DFT results

According to r2SCAN meta-GGA, Sn2Rh (space group I4/mcm) ((110) in-plane biaxial strain of +3%, no out-of-plane cell relaxation) has a D(E) averaged from about 0.2 eV below to about 0.2 eV above E_F of 0.419 states/eV per atom, a strain energy of 27.52 meV atom⁻¹ and a mean in-plane stress (negative in compression) of 6.856 GPa.

According to DFT (PBEsol), MoTiCN (space group P2/m) has an average distance from the Mo site to its 6 nearest neighbors of 2.161 Å.

According to DFT-LDA, zinc-blende gallium(III) antimonide (space group F-43m) ((110) in-plane biaxial strain of +1.5%) has a strain energy of 4.451 meV atom⁻¹ and a mean in-plane stress (negative in compression) of 1.681 GPa.

At the HSE06 hybrid DFT level, Cu3Au (space group Pmm2) (lattice fixed to that of AuAg3) shows a computed band gap of 0.00 eV. Measurements on unstrained Cu3Au (phase not stated) find a band gap of 0 eV (metallic, no gap).